Computed values

Compound & System & Theory & Remark & Result \\
\hline
an isolated pair of neutral Sn and Bi atoms & lowest electronic state found, the interaction energy over the bare nuclei's repulsion & scalar-relativistic r2SCAN & not checked against measurements; lacks spin-orbit coupling, which matters here & Coulomb screening factor for atoms 1.2 Å apart 0.00303; Coulomb screening factor for atoms 1.3 Å apart 0.00213; Coulomb screening factor for atoms 1.4 Å apart 0.00150; Coulomb screening factor for atoms 1.5 Å apart 0.00105; Coulomb screening factor for atoms 1.6 Å apart 0.000728; Coulomb screening factor for atoms 1.8 Å apart 0.000322 \\
isolated Li⁰–Br⁰ atom pair & lowest state found, φ defined by V(r) = (Z_1Z_2e²/4πε_0r)φ(r) & scalar-relativistic r2SCAN & not checked against measurements & Coulomb screening factor for atoms 1.4 Å apart 0.00242; Coulomb screening factor for atoms 1.5 Å apart 0.000114; Coulomb screening factor for atoms 1.6 Å apart -0.00170; Coulomb screening factor for atoms 1.8 Å apart -0.00418 \\
isolated La⁰–Lu⁰ atom pair & lowest state found, φ defined by V(r) = (Z_1Z_2e²/4πε_0r)φ(r) & scalar-relativistic r2SCAN & not checked against measurements & Coulomb screening factor for atoms 0.4 Å apart 0.0583; Coulomb screening factor for atoms 0.45 Å apart 0.0451; Coulomb screening factor for atoms 0.5 Å apart 0.0356; Coulomb screening factor for atoms 0.6 Å apart 0.0231; Coulomb screening factor for atoms 0.7 Å apart 0.0153; Coulomb screening factor for atoms 0.8 Å apart 0.0103 \\
isolated Sc⁰–Mo⁰ atom pair & lowest state found, φ defined by V(r) = (Z_1Z_2e²/4πε_0r)φ(r) & scalar-relativistic r2SCAN & not checked against measurements & Coulomb screening factor for atoms 2 Å apart -0.000224 \\
isolated C⁰–Si⁰ atom pair & lowest state found, φ defined by V(r) = (Z_1Z_2e²/4πε_0r)φ(r) & scalar-relativistic r2SCAN & not checked against measurements & Coulomb screening factor for atoms 1.3 Å apart 0.000601; Coulomb screening factor for atoms 1.4 Å apart -0.00225; Coulomb screening factor for atoms 1.5 Å apart -0.00439 \\
isolated Sc⁰–Ti⁰ atom pair & lowest state found, φ defined by V(r) = (Z_1Z_2e²/4πε_0r)φ(r) & scalar-relativistic r2SCAN & not checked against measurements & Coulomb screening factor for atoms 0.2 Å apart 0.266; Coulomb screening factor for atoms 0.25 Å apart 0.209; Coulomb screening factor for atoms 0.3 Å apart 0.165; Coulomb screening factor for atoms 0.35 Å apart 0.130; Coulomb screening factor for atoms 0.4 Å apart 0.103; Coulomb screening factor for atoms 0.45 Å apart 0.0838 \\
isolated In⁰–Tl⁰ atom pair & lowest state found, φ defined by V(r) = (Z_1Z_2e²/4πε_0r)φ(r) & scalar-relativistic r2SCAN & not checked against measurements & Coulomb screening factor for atoms 0.9 Å apart 0.00831; Coulomb screening factor for atoms 1 Å apart 0.00590; Coulomb screening factor for atoms 1.1 Å apart 0.00424 \\
isolated F⁰–Mo⁰ atom pair & lowest state found, φ defined by V(r) = (Z_1Z_2e²/4πε_0r)φ(r) & scalar-relativistic r2SCAN & not checked against measurements & Coulomb screening factor for atoms 0.2 Å apart 0.265; Coulomb screening factor for atoms 0.25 Å apart 0.207; Coulomb screening factor for atoms 0.3 Å apart 0.162; Coulomb screening factor for atoms 0.35 Å apart 0.129; Coulomb screening factor for atoms 0.4 Å apart 0.104; Coulomb screening factor for atoms 0.45 Å apart 0.0853 \\
isolated Cu⁰–Nb⁰ atom pair & lowest state found, φ defined by V(r) = (Z_1Z_2e²/4πε_0r)φ(r) & scalar-relativistic r2SCAN & not checked against measurements & Coulomb screening factor for atoms 0.7 Å apart 0.0226; Coulomb screening factor for atoms 0.8 Å apart 0.0147; Coulomb screening factor for atoms 0.9 Å apart 0.00987; Coulomb screening factor for atoms 1 Å apart 0.00673; Coulomb screening factor for atoms 1.1 Å apart 0.00460; Coulomb screening factor for atoms 1.2 Å apart 0.00311 \\
isolated Li⁰–Zr⁰ atom pair & lowest state found, φ defined by V(r) = (Z_1Z_2e²/4πε_0r)φ(r) & scalar-relativistic r2SCAN & not checked against measurements & Coulomb screening factor for atoms 0.35 Å apart 0.156; Coulomb screening factor for atoms 0.4 Å apart 0.128; Coulomb screening factor for atoms 0.45 Å apart 0.106; Coulomb screening factor for atoms 0.5 Å apart 0.0871 \\
isolated H⁰–Zr⁰ atom pair & lowest state found, φ defined by V(r) = (Z_1Z_2e²/4πε_0r)φ(r) & scalar-relativistic r2SCAN & not checked against measurements; r2SCAN's free Zr atom has a configuration that isn't the lowest in CCSD(T) & Coulomb screening factor for atoms 0.9 Å apart 0.0226; Coulomb screening factor for atoms 1 Å apart 0.0149; Coulomb screening factor for atoms 1.1 Å apart 0.00898; Coulomb screening factor for atoms 1.2 Å apart 0.00431; Coulomb screening factor for atoms 1.3 Å apart 0.000535; Coulomb screening factor for atoms 1.4 Å apart -0.00243 \\
an isolated pair of neutral Ti and Tc atoms & lowest electronic state found, the interaction energy over the bare nuclei's repulsion & scalar-relativistic r2SCAN & not checked against measurements & Coulomb screening factor for atoms 0.25 Å apart 0.180; Coulomb screening factor for atoms 0.3 Å apart 0.144; Coulomb screening factor for atoms 0.35 Å apart 0.112; Coulomb screening factor for atoms 0.4 Å apart 0.0891; Coulomb screening factor for atoms 0.45 Å apart 0.0721; Coulomb screening factor for atoms 0.5 Å apart 0.0589 \\
isolated Ca⁰–Co⁰ atom pair & lowest state found, φ defined by V(r) = (Z_1Z_2e²/4πε_0r)φ(r) & scalar-relativistic r2SCAN & not checked against measurements & Coulomb screening factor for atoms 0.2 Å apart 0.261; Coulomb screening factor for atoms 0.25 Å apart 0.202; Coulomb screening factor for atoms 0.3 Å apart 0.155; Coulomb screening factor for atoms 0.35 Å apart 0.121; Coulomb screening factor for atoms 0.4 Å apart 0.0970; Coulomb screening factor for atoms 0.45 Å apart 0.0794 \\
isolated Ne⁰–Ca⁰ atom pair & lowest state found, φ defined by V(r) = (Z_1Z_2e²/4πε_0r)φ(r) & scalar-relativistic r2SCAN & not checked against measurements & Coulomb screening factor for atoms 0.125 Å apart 0.438; Coulomb screening factor for atoms 0.15 Å apart 0.385; Coulomb screening factor for atoms 0.2 Å apart 0.298; Coulomb screening factor for atoms 0.25 Å apart 0.233; Coulomb screening factor for atoms 0.3 Å apart 0.187; Coulomb screening factor for atoms 0.35 Å apart 0.155 \\
an isolated pair of neutral Ti and As atoms & lowest electronic state found, the interaction energy over the bare nuclei's repulsion & scalar-relativistic r2SCAN & not checked against measurements; r2SCAN's free Ti atom has a configuration that isn't the lowest in CCSD(T) & Coulomb screening factor for atoms 0.9 Å apart 0.0145; Coulomb screening factor for atoms 1 Å apart 0.0103; Coulomb screening factor for atoms 1.1 Å apart 0.00717; Coulomb screening factor for atoms 1.2 Å apart 0.00498; Coulomb screening factor for atoms 1.3 Å apart 0.00344; Coulomb screening factor for atoms 1.4 Å apart 0.00229 \\
isolated Br⁰–Pb⁰ atom pair & lowest state found, φ defined by V(r) = (Z_1Z_2e²/4πε_0r)φ(r) & scalar-relativistic r2SCAN & not checked against measurements & Coulomb screening factor for atoms 0.35 Å apart 0.0832; Coulomb screening factor for atoms 0.4 Å apart 0.0657; Coulomb screening factor for atoms 0.45 Å apart 0.0522; Coulomb screening factor for atoms 0.5 Å apart 0.0413; Coulomb screening factor for atoms 0.6 Å apart 0.0268; Coulomb screening factor for atoms 0.7 Å apart 0.0183 \\
isolated Ni⁰–Zr⁰ atom pair & lowest state found, φ defined by V(r) = (Z_1Z_2e²/4πε_0r)φ(r) & scalar-relativistic r2SCAN & not checked against measurements; r2SCAN's free Zr atom has a configuration that isn't the lowest in CCSD(T) & Coulomb screening factor for atoms 0.9 Å apart 0.00965; Coulomb screening factor for atoms 1 Å apart 0.00637; Coulomb screening factor for atoms 1.1 Å apart 0.00419; Coulomb screening factor for atoms 1.2 Å apart 0.00269; Coulomb screening factor for atoms 1.3 Å apart 0.00166; Coulomb screening factor for atoms 1.4 Å apart 0.000959 \\
isolated S⁰–I⁰ atom pair & lowest state found, φ defined by V(r) = (Z_1Z_2e²/4πε_0r)φ(r) & scalar-relativistic r2SCAN & not checked against measurements & Coulomb screening factor for atoms 1.2 Å apart 0.00701; Coulomb screening factor for atoms 1.3 Å apart 0.00504; Coulomb screening factor for atoms 1.4 Å apart 0.00349; Coulomb screening factor for atoms 1.5 Å apart 0.00230; Coulomb screening factor for atoms 1.6 Å apart 0.00142; Coulomb screening factor for atoms 1.8 Å apart 0.000318 \\
an isolated pair of neutral Na and Cs atoms & lowest electronic state found, the interaction energy over the bare nuclei's repulsion & scalar-relativistic r2SCAN & not checked against measurements & Coulomb screening factor for atoms 2 Å apart 0.00101; Coulomb screening factor for atoms 2.2 Å apart 0.000618; Coulomb screening factor for atoms 2.4 Å apart 0.000374; Coulomb screening factor for atoms 2.6 Å apart 0.000211; Coulomb screening factor for atoms 2.8 Å apart 9.07e-05; Coulomb screening factor for atoms 3 Å apart -3.3e-06 \\
isolated V⁰–Zr⁰ atom pair & lowest state found, φ defined by V(r) = (Z_1Z_2e²/4πε_0r)φ(r) & scalar-relativistic r2SCAN & not checked against measurements & Coulomb screening factor for atoms 0.6 Å apart 0.0400; Coulomb screening factor for atoms 0.7 Å apart 0.0275; Coulomb screening factor for atoms 0.8 Å apart 0.0183 \\
isolated Co⁰–Mo⁰ atom pair & lowest state found, φ defined by V(r) = (Z_1Z_2e²/4πε_0r)φ(r) & scalar-relativistic r2SCAN & not checked against measurements & Coulomb screening factor for atoms 0.6 Å apart 0.0366; Coulomb screening factor for atoms 0.7 Å apart 0.0229; Coulomb screening factor for atoms 0.8 Å apart 0.0145 \\
isolated Tc⁰–Te⁰ atom pair & lowest state found, φ defined by V(r) = (Z_1Z_2e²/4πε_0r)φ(r) & scalar-relativistic r2SCAN & not checked against measurements & Coulomb screening factor for atoms 0.35 Å apart 0.0937; Coulomb screening factor for atoms 0.4 Å apart 0.0737; Coulomb screening factor for atoms 0.45 Å apart 0.0597; Coulomb screening factor for atoms 0.5 Å apart 0.0494; Coulomb screening factor for atoms 0.6 Å apart 0.0340; Coulomb screening factor for atoms 0.7 Å apart 0.0228 \\
isolated Mo⁰–Ru⁰ atom pair & lowest state found, φ defined by V(r) = (Z_1Z_2e²/4πε_0r)φ(r) & scalar-relativistic r2SCAN & not checked against measurements & Coulomb screening factor for atoms 0.7 Å apart 0.0236; Coulomb screening factor for atoms 0.8 Å apart 0.0158; Coulomb screening factor for atoms 0.9 Å apart 0.0104; Coulomb screening factor for atoms 1 Å apart 0.00676; Coulomb screening factor for atoms 1.1 Å apart 0.00440; Coulomb screening factor for atoms 1.2 Å apart 0.00281 \\
isolated As⁰–Sn⁰ atom pair & lowest state found, φ defined by V(r) = (Z_1Z_2e²/4πε_0r)φ(r) & scalar-relativistic r2SCAN & not checked against measurements & Coulomb screening factor for atoms 2.2 Å apart -0.000216 \\